First-principles data

compound & system & theory & remark & result \\
\hline
F adatom on the mixed Al/Sc-terminated Al$_{3}$Sc(111) surface & F coverage 4.6 atoms/nm² (4 per cell), most weakly bound adatom at its most stable site, the rest staying adsorbed & rev-vdW-DF2 & - & largest displacement of a host atom (in the cell, from all its F atoms together) 0.41 Å; strain energy of the host lattice (in the cell, from all its F atoms together) 0.95 eV \\
transition state for O diffusion into Rh(100) & θ_O = 10.4 nm⁻² (6 atoms/cell), least-bound adatom between its lowest on-surface minimum and its lowest subsurface minimum at depth ≤ 2.15 Å, rest of the adlayer still adsorbed & rev-vdW-DF2 & the layer reconstructs the surface, and other reconstructions may be lower & largest displacement of a host atom (in the cell, from all its O atoms together) 1.56 Å; strain energy of the host lattice (in the cell, from all its O atoms together) 2.39 eV \\
atomic boron incorporated interstitially just below the Si-terminated (111) facet of CoSi$_{2}$ & B: 2.0 at./nm², strongest-binding site 2.58–5.16 Å deep & rev-vdW-DF2 & - & largest displacement of a host atom 0.77 Å; strain energy of the host lattice 1.41 eV \\
the transition state for diffusion of N into the Ru(0001) surface & the most weakly bound atom of an adsorbed layer of 5.2 N atoms/nm² (3 per cell), with the others left on the surface, between its most stable site on the surface and that up to 2.15 Å deep & rev-vdW-DF2 & - & largest displacement of a host atom (in the cell, from all its N atoms together) 0.84 Å; strain energy of the host lattice (in the cell, from all its N atoms together) 2.44 eV \\
S absorbed interstitially just under the (110) surface of Mo & S: 1.8 at./nm², strongest-binding site 2.15–4.3 Å deep & rev-vdW-DF2 & metastable, as a structure with a displaced host atom lies over 1 eV lower & largest displacement of a host atom 0.55 Å; strain energy of the host lattice 3.68 eV \\
interstitial chlorine just below the Ni/Si-terminated (111) surface of NiSi & axes b < a < c, 1.3 Cl atoms/nm², most stable site 2.15 to 4.3 Å deep & rev-vdW-DF2 & a whole plane shifted sideways, so it may depend on the slab's size; metastable, as a structure with a displaced host atom lies over 1 eV lower & largest displacement of a host atom 1.25 Å; strain energy of the host lattice 5.16 eV \\